Calculated properties

Formula	Symmetry	System	Theory	Result
CoGaS	Pmn21	-	r²SCAN	crystallographic density Dx 6.251 g/cm3; mean NN distance 2.234 Å; lattice constant a 2.812 Å; b 5.234 Å; unit-cell parameter c 5.802 Å; average Co-site bond length (8 nearest neighbors) 2.447 Å
Al2InP3	P6322	-1.2% biaxial strain in the (10-10) plane	HSE06	lowest zone-center optical phonon frequency (negative if imaginary) -56.34 cm⁻¹
CaGa2TiO6	R3	-	PBEsol	calculated E_gap 3.27 eV
Be5MgS4Te2	P3m1	-	r²SCAN	electron band mass 0.56 m_0